DFT results

When an H atom (of a hydroxyl; nearest O at 1.011 and 1.59 Å; its O has Zn at 1.97 Å (which has 5 O), In at 2.10 Å (6 O)) at interstitial H (charge +1; as a hydroxyl; nearest metals Zn at 2.3 Å, In at 2.5 Å, Zn at 2.7 Å, Zn at 2.7 Å and Zn at 2.8 Å) in a-In-Zn-O (cation ratio In:Zn = 1:3) is calculated with HSE06 on r2SCAN geometries (remark: such values missed their lab check, which had only other elements; a learned potential made the glass; includes a lasting rearrangement of the glass), the ²H quadrupole coupling constant C_Q is 0.168 MHz and the quadrupolar asymmetry parameter ηQ is 0.06.

We ran r²SCAN on an H atom (neighbours Zn at 1.66 Å (which has 3 O), Zn at 1.68 Å (3 O); nearest O at 2.67 and 2.83 Å) at an O vacancy holding one H (charge +1; as H on metal; the missing O was bonded to 1 In and 2 Zn; nearest metals Zn at 1.5 Å, Zn at 1.6 Å, In at 2.5 Å, Ga at 2.9 Å and Zn at 3.4 Å) in low-density amorphous InGaZnO₄ (5.53 g/cm³) (remark: such values missed their lab check, which had only other elements; a learned potential made the glass) and found that its ²H quadrupole coupling constant C_Q is 0.058 MHz and its quadrupolar asymmetry parameter ηQ is 0.58.

We ran r²SCAN on an H atom (neighbours In at 1.88 Å (which has 5 O), In at 1.96 Å (5 O); nearest O at 2.54 and 2.58 Å; H at 2.28 Å) at an O vacancy holding two H (charge 0; as two H on metals; the missing O was bonded to 3 In and 1 Ga; nearest metals Ga at 1.9 Å, In at 2.2 Å, In at 2.3 Å, In at 2.5 Å and In at 3.4 Å) in a-In-Ga-O (cation ratio In:Ga = 2:1) (remark: such values missed their lab check, which had only other elements; a learned potential made the glass) and found that its ²H quadrupole coupling constant C_Q is 0.042 MHz and its quadrupolar asymmetry parameter ηQ is 0.66.

We ran HSE06 on r2SCAN geometries on an H atom (of a hydroxyl; nearest O at 1.017 and 1.58 Å; its O has Ga at 1.93 Å (which has 5 O), Zn at 2.12 Å (5 O), In at 2.27 Å (5 O)) at an O vacancy holding two H (charge +2; as one H on metal and a hydroxyl; the missing O was bonded to 2 In, 1 Ga and 1 Zn; nearest metals Zn at 1.9 Å, In at 2.2 Å, Ga at 2.4 Å, In at 2.6 Å and Zn at 3.2 Å) in amorphous InGaZnO_x (In/Ga/Zn molar ratio 2/1/2) (remark: such values missed their lab check, which had only other elements; a learned potential made the glass) and found that its ²H quadrupole coupling constant C_Q is 0.153 MHz and its quadrupolar asymmetry parameter ηQ is 0.02.

We ran r²SCAN on an H atom (of a hydroxyl; nearest O at 1.020 and 1.48 Å; its O has In at 2.14 Å (which has 6 O), In at 2.18 Å (6 O), In at 2.22 Å (6 O)) at interstitial H (charge -1; as a hydroxyl; nearest metals Zn at 2.4 Å, Zn at 2.6 Å, Ga at 2.7 Å, In at 2.8 Å and In at 2.8 Å) in amorphous InGaZnO_x (In/Ga/Zn molar ratio 4/2/3) (remark: such values missed their lab check, which had only other elements; a learned potential made the glass; metals trap two of the electrons, and in HSE06 such forms are almost never as stable as charge +1) and found that its ²H quadrupole coupling constant C_Q is 0.148 MHz and its quadrupolar asymmetry parameter ηQ is 0.05.

We ran HSE06 on r2SCAN geometries on an H atom (neighbours Zn at 1.59 Å (which has 3 O), Zn at 1.78 Å (3 O); nearest O at 2.58 and 2.63 Å) at an O vacancy holding one H (charge -1; as H on metal; the missing O was bonded to 2 In and 1 Zn; nearest metals In at 1.6 Å, In at 1.8 Å, Zn at 2.3 Å, In at 3.2 Å and In at 3.3 Å) in a-In-Zn-O (cation ratio In:Zn = 1:1) (remark: such values missed their lab check, which had only other elements; a learned potential made the glass; the structure isn't a minimum in HSE06; it may ionize in a larger cell; metals trap two of the electrons, and in HSE06 such forms are almost never as stable as charge +1) and found that its ²H quadrupole coupling constant C_Q is 0.055 MHz and its quadrupolar asymmetry parameter ηQ is 0.61.

When an H atom (neighbours Ga at 1.63 Å (which has 3 O), In at 2.03 Å (5 O); nearest O at 2.67 and 2.78 Å) at an O vacancy holding one H (charge +1; as H on metal; the missing O was bonded to 3 In and 1 Ga; nearest metals Ga at 1.7 Å, In at 2.2 Å, In at 2.5 Å, Ga at 3.3 Å and In at 3.4 Å) in a-In-Ga-O (cation ratio In:Ga = 3:1) is calculated with LAK on r2SCAN geometries (remark: such values missed their lab check, which had only other elements; a learned potential made the glass), the ²H quadrupole coupling constant C_Q is 0.070 MHz and the quadrupolar asymmetry parameter ηQ is 0.34.

When an H atom (of a hydroxyl; nearest O at 0.984 and 1.78 Å; its O has Ga at 1.90 Å (which has 4 O), In at 2.61 Å (6 O)) at interstitial H (charge +1; as a hydroxyl; nearest metals Ga at 2.4 Å, In at 2.6 Å, In at 2.7 Å, In at 2.8 Å and In at 3.1 Å) in amorphous InGaZnO_x (In/Ga/Zn molar ratio 2/1/3) is calculated with LAK on r2SCAN geometries (remark: such values missed their lab check, which had only other elements; a learned potential made the glass), the ²H quadrupole coupling constant C_Q is 0.229 MHz and the quadrupolar asymmetry parameter ηQ is 0.08.